Computed values

We ran r2SCAN on Nb5Se4 [I4/m] and found that its volume is 18.9 Å³/atom. We ran the RPA on the bulk modulus (on r2SCAN's orbitals) on BiScO4 [Cmmm] and found that its bulk modulus by the RPA is 162.3 GPa. When RbSbF6 [R-3] is calculated with r2SCAN, the density is 4.14 g/cm³, the energy above competing phases is -272 meV/atom and the cohesive energy is 3.86 eV/atom. We ran r2SCAN on Co3Ru [P-6m2] and found that its bulk modulus is 241 GPa. When MgB3O3(OH)5·5H2O [P-1] is calculated with r2SCAN+rVV10, the volume is 7.5 Å³/atom. When NaBiO2 [C2/c] is calculated with r2SCAN, the density is 7.07 g/cm³, the energy above competing phases is -19 meV/atom and the cohesive energy is 3.74 eV/atom. When ordered HgGe0.5Si0.5As2 [I-4] is calculated with HSE06 (remark: without spin-orbit coupling), the calculated band gap is 0.08 eV. When YZr5O12 [P1] is calculated with r2SCAN, the bulk modulus is 197 GPa.